First-principles data

crystal, system, functional, net spin on the atom (in its Voronoi cell) [electrons]
Si, "In_Si–Sn_Si center, charge 0, spin 1/2, about C3v symmetry, nucleus: Si with 4 Si at 2.34 to 2.36 Å, 6.14 Å from the atom with the most spin, mean of 3 alike", DD-PBE0 on HSE06 geometries, 0.026